A surface Ru atom (bonded to 9 Ru, and to S of the adsorbate; 0.1 Å above the adsorbate-free surface's top heavy atom; one of 2 alike) beside reacted SF4 (split into F3S (on Ru) and F (on Ru)) on clean Ru(0001) surface (adsorbed at an areal density of 0.99/nm²) was studied in r2SCAN+rVV10 (remark: other products may be lower), where its d_min(Ru–Ru) equals 2.62 Å, its d_max(Ru–Ru) equals 2.76 Å and its Ru(surface)-S(adsorbate) bond distance equals 2.20 Å.